Task: estimate the HSE06 result for a substitutional iridium impurity at the silicon site in 4H-SiC (P6₃mc) (in its lowest form at each charge) (remark: not checked against measurements).
Answer: ΔEf (q = 0) at a hydrostatic volume change ΔV/V0 = -1.5% 131 meV, ΔEf (q = 0) at a hydrostatic volume change ΔV/V0 = +1.5% -125 meV, formation energy at -2% (001) biaxial strain relative to the unstrained crystal, q = 0 192 meV, formation energy at +2% (001) biaxial strain relative to the unstrained crystal, q = 0 -189 meV, E_form(ε = -1%) − E_form(ε = 0), uniaxial σ ∥ [100], q = 0, lowest-energy orientation 35 meV and E_form(ε = +1%) − E_form(ε = 0), uniaxial σ ∥ [100], q = 0, lowest-energy orientation -40 meV

Task: estimate the HSE06 result for a substitutional arsenic impurity at the silicon site adjacent to interstitial hydrogen in quartz (SiO₂) (P3₂21) (in its lowest form at each charge) (remark: not checked against measurements).
Answer: ΔEf (q = 0) at a hydrostatic volume change ΔV/V0 = -1.5% 76 meV, ΔEf (q = 0) at a hydrostatic volume change ΔV/V0 = +1.5% -69 meV, formation energy at -2% (001) biaxial strain relative to the unstrained crystal, q = 0 225 meV, formation energy at +2% (001) biaxial strain relative to the unstrained crystal, q = 0 -181 meV, E_form(ε = -1%) − E_form(ε = 0), uniaxial σ ∥ [100], q = 0, lowest-energy orientation 23 meV and E_form(ε = +1%) − E_form(ε = 0), uniaxial σ ∥ [100], q = 0, lowest-energy orientation -71 meV

Task: estimate the PBEsol result for substitutional phosphorus in Mo (Im3̄m) (remark: this method missed its lab check).
Answer: change in defect formation energy at -1.5% volumetric strain under hydrostatic deformation -122 meV, change in defect formation energy at +1.5% volumetric strain under hydrostatic deformation 112 meV, ΔEf at -2% biaxial strain in the (110) plane -221 meV, ΔEf at +2% biaxial strain in the (110) plane 121 meV, strain-induced shift in formation energy, uniaxial stress along [100], ε = -1% -47 meV and strain-induced shift in formation energy, uniaxial stress along [100], ε = +1% 30 meV

Task: estimate the HSE06 result for a substitutional copper impurity at the lanthanum site in hexagonal La₂O₃ (P3̄m1) (in its lowest form at each charge) (remark: not checked against measurements).
Answer: ΔE_form at ε_vol = -1.5% (hydrostatic), q = -2, EF at VBM 67 meV, ΔE_form at ε_vol = +1.5% (hydrostatic), q = -2, EF at VBM -89 meV, formation enthalpy change of the defect in charge state -2 with -2% equibiaxial strain in the (001) plane, Fermi energy at the valence-band edge -34 meV, formation enthalpy change of the defect in charge state -2 with +2% equibiaxial strain in the (001) plane, Fermi energy at the valence-band edge -327 meV, formation energy at -1% strain under [100] uniaxial stress relative to the unstrained crystal, charge state -2, energetically most favourable orientation, Fermi level at the valence band maximum -73 meV and formation energy at +1% strain under [100] uniaxial stress relative to the unstrained crystal, charge state -2, energetically most favourable orientation, Fermi level at the valence band maximum -57 meV

Q: What does HSE06 give for interstitial calcium in c-Si (in its lowest form at each charge) (remark: the spin is unsure)?
A: The ΔEf (q = 0) at a hydrostatic volume change ΔV/V0 = -1.5% is 170 meV and the ΔEf (q = 0) at a hydrostatic volume change ΔV/V0 = +1.5% is -165 meV.

Task: estimate the PBEsol result for a substitutional titanium impurity at the nickel site in MnP-type NiSi (Pnma) (remark: not checked against measurements).
Answer: change in defect formation energy at -1.5% volumetric strain under hydrostatic deformation 147 meV, change in defect formation energy at +1.5% volumetric strain under hydrostatic deformation -144 meV, ΔEf at -2% biaxial strain in the (001) plane 98 meV, ΔEf at +2% biaxial strain in the (001) plane -158 meV, strain-induced shift in formation energy, uniaxial stress along [100], ε = -1% 34 meV and strain-induced shift in formation energy, uniaxial stress along [100], ε = +1% -35 meV

Q: What does HSE06 give for N on O's site next to a vacancy of O in rutile SnO2 (P42/mnm) (in its lowest form at each charge) (remark: not checked against measurements)?
A: The ΔE_form at ε_vol = -1.5% (hydrostatic), q = +1, EF at VBM is 55 meV, the ΔE_form at ε_vol = +1.5% (hydrostatic), q = +1, EF at VBM is -66 meV, the formation enthalpy change of the defect in charge state +1 with -2% equibiaxial strain in the (001) plane, Fermi energy at the valence-band edge is 3 meV, the formation enthalpy change of the defect in charge state +1 with +2% equibiaxial strain in the (001) plane, Fermi energy at the valence-band edge is -88 meV, the change in defect formation energy at -1% strain under uniaxial stress along [100], charge state +1, Fermi level at the VBM is 1 meV and the change in defect formation energy at +1% strain under uniaxial stress along [100], charge state +1, Fermi level at the VBM is -12 meV.

Q: What does HSE06 give for a substitutional manganese impurity at the gallium site in monoclinic Ga₂O₃ (in its lowest form at each charge) (remark: the supercell may bias an open shell's anisotropy; not checked against measurements)?
A: The ΔE_form at ε_vol = -1.5% (hydrostatic), q = +1, EF at VBM is -52 meV, the ΔE_form at ε_vol = +1.5% (hydrostatic), q = +1, EF at VBM is 49 meV, the formation enthalpy change of the defect in charge state +1 with -2% equibiaxial strain in the (001) plane, Fermi energy at the valence-band edge is -122 meV, the formation enthalpy change of the defect in charge state +1 with +2% equibiaxial strain in the (001) plane, Fermi energy at the valence-band edge is 205 meV, the change in defect formation energy at -1% strain under uniaxial stress along [100], charge state +1, Fermi level at the VBM is -21 meV and the change in defect formation energy at +1% strain under uniaxial stress along [100], charge state +1, Fermi level at the VBM is 22 meV.

Q: What does HSE06 give for interstitial ruthenium in sapphire (Al₂O₃) (in its lowest form at each charge) (remark: not checked against measurements)?
A: The ΔE_form at ε_vol = -1.5% (hydrostatic), q = +2, EF at VBM is 380 meV, the ΔE_form at ε_vol = +1.5% (hydrostatic), q = +2, EF at VBM is -367 meV, the formation enthalpy change of the defect in charge state +2 with -2% equibiaxial strain in the (001) plane, Fermi energy at the valence-band edge is 711 meV, the formation enthalpy change of the defect in charge state +2 with +2% equibiaxial strain in the (001) plane, Fermi energy at the valence-band edge is -262 meV, the formation energy at -1% strain under [100] uniaxial stress relative to the unstrained crystal, charge state +2, energetically most favourable orientation, Fermi level at the valence band maximum is 125 meV and the formation energy at +1% strain under [100] uniaxial stress relative to the unstrained crystal, charge state +2, energetically most favourable orientation, Fermi level at the valence band maximum is -48 meV.

Q: What does PBEsol give for substitutional ruthenium in Nb (Im3̄m) (remark: this method makes the host too soft in shear; a doubtful electronic state; this method missed its lab check)?
A: The change in defect formation energy at -1.5% volumetric strain under hydrostatic deformation is -90 meV, the change in defect formation energy at +1.5% volumetric strain under hydrostatic deformation is 88 meV, the ΔEf at -2% biaxial strain in the (110) plane is -51 meV, the ΔEf at +2% biaxial strain in the (110) plane is 73 meV, the strain-induced shift in formation energy, uniaxial stress along [100], ε = -1% is -19 meV and the strain-induced shift in formation energy, uniaxial stress along [100], ε = +1% is 18 meV.

Task: estimate the PBEsol result for Pt on Ti's site in rock-salt TiN (Fm-3m) (remark: not checked against measurements).
Answer: change in defect formation energy at -1.5% volumetric strain under hydrostatic deformation 180 meV, change in defect formation energy at +1.5% volumetric strain under hydrostatic deformation -177 meV, E_f(ε) − E_f(0) for biaxial strain ε = -2% in the (001) plane, most favorable orientation 230 meV, E_f(ε) − E_f(0) for biaxial strain ε = +2% in the (001) plane, most favorable orientation -469 meV, formation energy at -1% strain under [100] uniaxial stress relative to the unstrained crystal, energetically most favourable orientation 50 meV and formation energy at +1% strain under [100] uniaxial stress relative to the unstrained crystal, energetically most favourable orientation -128 meV

Task: estimate the PBEsol result for a substitutional gold impurity at the aluminum site in L12 Al₃Sc (remark: not checked against measurements).
Answer: change in defect formation energy at -1.5% volumetric strain under hydrostatic deformation 5 meV, change in defect formation energy at +1.5% volumetric strain under hydrostatic deformation -3 meV, E_f(ε) − E_f(0) for biaxial strain ε = -2% in the (001) plane, most favorable orientation -15 meV, E_f(ε) − E_f(0) for biaxial strain ε = +2% in the (001) plane, most favorable orientation -47 meV, formation energy at -1% strain under [100] uniaxial stress relative to the unstrained crystal, energetically most favourable orientation -18 meV and formation energy at +1% strain under [100] uniaxial stress relative to the unstrained crystal, energetically most favourable orientation -11 meV

Q: What does HSE06 give for a substitutional rhenium impurity at the aluminum site in wurtzite AlN (in its lowest form at each charge) (remark: not checked against measurements)?
A: The ΔEf (q = 0) at a hydrostatic volume change ΔV/V0 = -1.5% is 81 meV, the ΔEf (q = 0) at a hydrostatic volume change ΔV/V0 = +1.5% is -78 meV, the formation energy at -2% (001) biaxial strain relative to the unstrained crystal, q = 0 is 339 meV, the formation energy at +2% (001) biaxial strain relative to the unstrained crystal, q = 0 is -310 meV, the E_form(ε = -1%) − E_form(ε = 0), uniaxial σ ∥ [100], q = 0, lowest-energy orientation is 57 meV and the E_form(ε = +1%) − E_form(ε = 0), uniaxial σ ∥ [100], q = 0, lowest-energy orientation is -59 meV.

Task: estimate the HSE06 result for a substitutional oxygen impurity at the arsenic site adjacent to interstitial hydrogen in zinc-blende GaAs (in its lowest form at each charge).
Answer: ΔE_form at ε_vol = -1.5% (hydrostatic), q = +2, EF at VBM 68 meV, ΔE_form at ε_vol = +1.5% (hydrostatic), q = +2, EF at VBM -71 meV, formation energy relative to the unstrained crystal at -2% biaxial strain in the (001) plane, most stable orientation, defect charge +2, Fermi energy at the valence band edge 125 meV, formation energy relative to the unstrained crystal at +2% biaxial strain in the (001) plane, most stable orientation, defect charge +2, Fermi energy at the valence band edge 90 meV, formation energy at -1% strain under [110] uniaxial stress relative to the unstrained crystal, charge state +2, energetically most favourable orientation, Fermi level at the valence band maximum 77 meV and formation energy at +1% strain under [110] uniaxial stress relative to the unstrained crystal, charge state +2, energetically most favourable orientation, Fermi level at the valence band maximum 24 meV

Task: estimate the PBEsol result for a substitutional magnesium impurity at the nickel site in CaF2-type NiSi₂ (remark: not checked against measurements).
Answer: change in defect formation energy at -1.5% volumetric strain under hydrostatic deformation 255 meV, change in defect formation energy at +1.5% volumetric strain under hydrostatic deformation -253 meV, ΔEf at -2% biaxial strain in the (001) plane 133 meV, ΔEf at +2% biaxial strain in the (001) plane -115 meV, strain-induced shift in formation energy, uniaxial stress along [100], ε = -1% 39 meV and strain-induced shift in formation energy, uniaxial stress along [100], ε = +1% -24 meV

Task: estimate the PBEsol result for Mg on Ta's site in rock-salt TaC (Fm-3m) (remark: not checked against measurements).
Answer: change in defect formation energy at -1.5% volumetric strain under hydrostatic deformation -11 meV, change in defect formation energy at +1.5% volumetric strain under hydrostatic deformation 3 meV, ΔEf at -2% biaxial strain in the (001) plane -71 meV, ΔEf at +2% biaxial strain in the (001) plane -24 meV, strain-induced shift in formation energy, uniaxial stress along [100], ε = -1% -9 meV and strain-induced shift in formation energy, uniaxial stress along [100], ε = +1% -4 meV

Q: What does HSE06 give for Mn on Y's site in cubic Y2O3 (Ia-3) (in its lowest form at each charge) (remark: the supercell may bias an open shell's anisotropy; not checked against measurements)?
A: The ΔEf (q = 0) at a hydrostatic volume change ΔV/V0 = -1.5% is -157 meV, the ΔEf (q = 0) at a hydrostatic volume change ΔV/V0 = +1.5% is 146 meV, the strain-induced change in formation energy of the defect in charge state 0, most favourable orientation, (001) biaxial strain of -2% is -292 meV, the strain-induced change in formation energy of the defect in charge state 0, most favourable orientation, (001) biaxial strain of +2% is 66 meV, the E_form(ε = -1%) − E_form(ε = 0), uniaxial σ ∥ [110], q = 0, lowest-energy orientation is -110 meV and the E_form(ε = +1%) − E_form(ε = 0), uniaxial σ ∥ [110], q = 0, lowest-energy orientation is 2 meV.

Q: What does HSE06 give for interstitial copper in wurtzite GaN (P6₃mc) (in its lowest form at each charge) (remark: not checked against measurements)?
A: The ΔE_form at ε_vol = -1.5% (hydrostatic), q = +1, EF at VBM is 204 meV, the ΔE_form at ε_vol = +1.5% (hydrostatic), q = +1, EF at VBM is -196 meV, the formation enthalpy change of the defect in charge state +1 with -2% equibiaxial strain in the (001) plane, Fermi energy at the valence-band edge is 508 meV, the formation enthalpy change of the defect in charge state +1 with +2% equibiaxial strain in the (001) plane, Fermi energy at the valence-band edge is -333 meV, the change in defect formation energy at -1% strain under uniaxial stress along [100], charge state +1, Fermi level at the VBM is 120 meV and the change in defect formation energy at +1% strain under uniaxial stress along [100], charge state +1, Fermi level at the VBM is -47 meV.

Q: What does HSE06 give for a substitutional carbon impurity at the nitrogen site adjacent to a substitutional oxygen impurity at the nitrogen site in β-Si₃N₄ (P6₃/m) (in its lowest form at each charge) (remark: not checked against measurements)?
A: The ΔEf (q = 0) at a hydrostatic volume change ΔV/V0 = -1.5% is 47 meV, the ΔEf (q = 0) at a hydrostatic volume change ΔV/V0 = +1.5% is -50 meV, the formation energy at -2% (001) biaxial strain relative to the unstrained crystal, q = 0 is 14 meV, the formation energy at +2% (001) biaxial strain relative to the unstrained crystal, q = 0 is -62 meV, the E_form(ε = -1%) − E_form(ε = 0), uniaxial σ ∥ [100], q = 0, lowest-energy orientation is -52 meV and the E_form(ε = +1%) − E_form(ε = 0), uniaxial σ ∥ [100], q = 0, lowest-energy orientation is -46 meV.

Q: What does PBEsol give for substitutional lithium in Rh (Fm3̄m) (remark: this method missed its lab check)?
A: The change in defect formation energy at -1.5% volumetric strain under hydrostatic deformation is -57 meV, the change in defect formation energy at +1.5% volumetric strain under hydrostatic deformation is 45 meV, the ΔEf at -2% biaxial strain in the (111) plane is -150 meV, the ΔEf at +2% biaxial strain in the (111) plane is 55 meV, the strain-induced shift in formation energy, uniaxial stress along [100], ε = -1% is -18 meV and the strain-induced shift in formation energy, uniaxial stress along [100], ε = +1% is 9 meV.

Task: estimate the HSE06 result for a substitutional tantalum impurity at the hafnium site in m-HfO₂ (in its lowest form at each charge) (remark: the supercell may bias an open shell's anisotropy; not checked against measurements).
Answer: ΔE_form at ε_vol = -1.5% (hydrostatic), q = -1, EF at VBM 38 meV, ΔE_form at ε_vol = +1.5% (hydrostatic), q = -1, EF at VBM -15 meV, formation enthalpy change of the defect in charge state -1 with -2% equibiaxial strain in the (001) plane, Fermi energy at the valence-band edge 69 meV, formation enthalpy change of the defect in charge state -1 with +2% equibiaxial strain in the (001) plane, Fermi energy at the valence-band edge -82 meV, change in defect formation energy at -1% strain under uniaxial stress along [100], charge state -1, Fermi level at the VBM 52 meV and change in defect formation energy at +1% strain under uniaxial stress along [100], charge state -1, Fermi level at the VBM -51 meV

Task: estimate the HSE06 result for Mg on Zn's site next to interstitial F in InGaZnO4 (P2/m) (with its cations ordered, in its lowest form at each charge) (remark: not checked against measurements).
Answer: ΔE_form at ε_vol = -1.5% (hydrostatic), q = -1, EF at VBM 89 meV, ΔE_form at ε_vol = +1.5% (hydrostatic), q = -1, EF at VBM -96 meV, formation enthalpy change of the defect in charge state -1 with -2% equibiaxial strain in the (001) plane, Fermi energy at the valence-band edge 412 meV, formation enthalpy change of the defect in charge state -1 with +2% equibiaxial strain in the (001) plane, Fermi energy at the valence-band edge -428 meV, change in defect formation energy at -1% strain under uniaxial stress along [100], charge state -1, Fermi level at the VBM 54 meV and change in defect formation energy at +1% strain under uniaxial stress along [100], charge state -1, Fermi level at the VBM -52 meV

Q: What does HSE06 give for a carbon vacancy adjacent to interstitial hydrogen in C (Fd3̄m) (in its lowest form at each charge)?
A: The ΔE_form at ε_vol = -1.5% (hydrostatic), q = +1, EF at VBM is 94 meV, the ΔE_form at ε_vol = +1.5% (hydrostatic), q = +1, EF at VBM is -104 meV, the formation energy relative to the unstrained crystal at -2% biaxial strain in the (001) plane, most stable orientation, defect charge +1, Fermi energy at the valence band edge is 260 meV, the formation energy relative to the unstrained crystal at +2% biaxial strain in the (001) plane, most stable orientation, defect charge +1, Fermi energy at the valence band edge is -64 meV, the formation energy at -1% strain under [110] uniaxial stress relative to the unstrained crystal, charge state +1, energetically most favourable orientation, Fermi level at the valence band maximum is 37 meV and the formation energy at +1% strain under [110] uniaxial stress relative to the unstrained crystal, charge state +1, energetically most favourable orientation, Fermi level at the valence band maximum is -54 meV.

Task: estimate the HSE06 result for a substitutional osmium impurity at the indium site in c-In₂O₃ (in its lowest form at each charge) (remark: the supercell may bias an open shell's anisotropy; not checked against measurements).
Answer: ΔE_form at ε_vol = -1.5% (hydrostatic), q = +1, EF at VBM -81 meV, ΔE_form at ε_vol = +1.5% (hydrostatic), q = +1, EF at VBM 79 meV, formation energy relative to the unstrained crystal at -2% biaxial strain in the (001) plane, most stable orientation, defect charge +1, Fermi energy at the valence band edge -102 meV, formation energy relative to the unstrained crystal at +2% biaxial strain in the (001) plane, most stable orientation, defect charge +1, Fermi energy at the valence band edge 95 meV, formation energy at -1% strain under [110] uniaxial stress relative to the unstrained crystal, charge state +1, energetically most favourable orientation, Fermi level at the valence band maximum -20 meV and formation energy at +1% strain under [110] uniaxial stress relative to the unstrained crystal, charge state +1, energetically most favourable orientation, Fermi level at the valence band maximum 9 meV

Task: estimate the HSE06 result for a substitutional oxygen impurity at the phosphorus site adjacent to a phosphorus antisite on the indium site in zinc-blende InP (F4̄3m) (in its lowest form at each charge).
Answer: ΔE_form at ε_vol = -1.5% (hydrostatic), q = +1, EF at VBM -176 meV, ΔE_form at ε_vol = +1.5% (hydrostatic), q = +1, EF at VBM 165 meV, formation energy relative to the unstrained crystal at -2% biaxial strain in the (001) plane, most stable orientation, defect charge +1, Fermi energy at the valence band edge -164 meV, formation energy relative to the unstrained crystal at +2% biaxial strain in the (001) plane, most stable orientation, defect charge +1, Fermi energy at the valence band edge 315 meV, formation energy at -1% strain under [110] uniaxial stress relative to the unstrained crystal, charge state +1, energetically most favourable orientation, Fermi level at the valence band maximum -72 meV and formation energy at +1% strain under [110] uniaxial stress relative to the unstrained crystal, charge state +1, energetically most favourable orientation, Fermi level at the valence band maximum 12 meV

Q: What does HSE06 give for an oxygen antisite on the nitrogen site adjacent to a silicon-site vacancy in sinoite (Si₂N₂O) (in its lowest form at each charge) (remark: not checked against measurements)?
A: The ΔE_form at ε_vol = -1.5% (hydrostatic), q = +1, EF at VBM is -150 meV, the ΔE_form at ε_vol = +1.5% (hydrostatic), q = +1, EF at VBM is 134 meV, the formation enthalpy change of the defect in charge state +1 with -2% equibiaxial strain in the (001) plane, Fermi energy at the valence-band edge is -692 meV, the formation enthalpy change of the defect in charge state +1 with +2% equibiaxial strain in the (001) plane, Fermi energy at the valence-band edge is 499 meV, the change in defect formation energy at -1% strain under uniaxial stress along [100], charge state +1, Fermi level at the VBM is -111 meV and the change in defect formation energy at +1% strain under uniaxial stress along [100], charge state +1, Fermi level at the VBM is 98 meV.

Task: estimate the HSE06 result for a substitutional zinc impurity at the boron site in BN (F4̄3m) (in its lowest form at each charge) (remark: not checked against measurements).
Answer: ΔE_form at ε_vol = -1.5% (hydrostatic), q = +1, EF at VBM 364 meV, ΔE_form at ε_vol = +1.5% (hydrostatic), q = +1, EF at VBM -355 meV, formation energy relative to the unstrained crystal at -2% biaxial strain in the (001) plane, most stable orientation, defect charge +1, Fermi energy at the valence band edge 711 meV, formation energy at -1% strain under [110] uniaxial stress relative to the unstrained crystal, charge state +1, energetically most favourable orientation, Fermi level at the valence band maximum 208 meV and formation energy at +1% strain under [110] uniaxial stress relative to the unstrained crystal, charge state +1, energetically most favourable orientation, Fermi level at the valence band maximum -198 meV

Task: estimate the HSE06 result for N on O's site next to a vacancy of Mg in MgO (Fm-3m) (in its lowest form at each charge) (remark: the supercell may bias an open shell's anisotropy; not checked against measurements).
Answer: ΔE_form at ε_vol = -1.5% (hydrostatic), q = +1, EF at VBM 118 meV, ΔE_form at ε_vol = +1.5% (hydrostatic), q = +1, EF at VBM -127 meV, formation energy relative to the unstrained crystal at -2% biaxial strain in the (001) plane, most stable orientation, defect charge +1, Fermi energy at the valence band edge 121 meV, formation energy relative to the unstrained crystal at +2% biaxial strain in the (001) plane, most stable orientation, defect charge +1, Fermi energy at the valence band edge -295 meV, formation energy at -1% strain under [110] uniaxial stress relative to the unstrained crystal, charge state +1, energetically most favourable orientation, Fermi level at the valence band maximum 18 meV and formation energy at +1% strain under [110] uniaxial stress relative to the unstrained crystal, charge state +1, energetically most favourable orientation, Fermi level at the valence band maximum -29 meV

Task: estimate the PBEsol result for a substitutional rhenium impurity at the copper site in theta-CuAl₂ (I4/mcm) (remark: not checked against measurements).
Answer: change in defect formation energy at -1.5% volumetric strain under hydrostatic deformation 69 meV, change in defect formation energy at +1.5% volumetric strain under hydrostatic deformation -63 meV, ΔEf at -2% biaxial strain in the (001) plane 167 meV, ΔEf at +2% biaxial strain in the (001) plane -150 meV, strain-induced shift in formation energy, uniaxial stress along [100], ε = -1% 25 meV and strain-induced shift in formation energy, uniaxial stress along [100], ε = +1% -25 meV

Task: estimate the HSE06 result for a substitutional gold impurity at the zirconium site in monoclinic ZrO₂ (P2₁/c) (in its lowest form at each charge) (remark: not checked against measurements).
Answer: ΔE_form at ε_vol = -1.5% (hydrostatic), q = -1, EF at VBM 71 meV, ΔE_form at ε_vol = +1.5% (hydrostatic), q = -1, EF at VBM -84 meV, formation enthalpy change of the defect in charge state -1 with -2% equibiaxial strain in the (001) plane, Fermi energy at the valence-band edge 397 meV, formation enthalpy change of the defect in charge state -1 with +2% equibiaxial strain in the (001) plane, Fermi energy at the valence-band edge -283 meV, change in defect formation energy at -1% strain under uniaxial stress along [100], charge state -1, Fermi level at the VBM 17 meV and change in defect formation energy at +1% strain under uniaxial stress along [100], charge state -1, Fermi level at the VBM -29 meV

Q: What does PBEsol give for a substitutional germanium impurity at the titanium site in C54 TiSi₂ (Fddd) (remark: not checked against measurements)?
A: The change in defect formation energy at -1.5% volumetric strain under hydrostatic deformation is 67 meV, the change in defect formation energy at +1.5% volumetric strain under hydrostatic deformation is -74 meV, the ΔEf at -2% biaxial strain in the (001) plane is -62 meV, the ΔEf at +2% biaxial strain in the (001) plane is -49 meV, the strain-induced shift in formation energy, uniaxial stress along [100], ε = -1% is -38 meV and the strain-induced shift in formation energy, uniaxial stress along [100], ε = +1% is 18 meV.

Q: What does HSE06 give for N on P's site next to a vacancy of P in zinc-blende GaP (F-43m) (in its lowest form at each charge) (remark: not checked against measurements)?
A: The ΔE_form at ε_vol = -1.5% (hydrostatic), q = +3, EF at VBM is -9 meV, the ΔE_form at ε_vol = +1.5% (hydrostatic), q = +3, EF at VBM is 1 meV, the formation energy relative to the unstrained crystal at +2% biaxial strain in the (001) plane, most stable orientation, defect charge +3, Fermi energy at the valence band edge is 283 meV, the formation energy at -1% strain under [110] uniaxial stress relative to the unstrained crystal, charge state +3, energetically most favourable orientation, Fermi level at the valence band maximum is 158 meV and the formation energy at +1% strain under [110] uniaxial stress relative to the unstrained crystal, charge state +3, energetically most favourable orientation, Fermi level at the valence band maximum is 52 meV.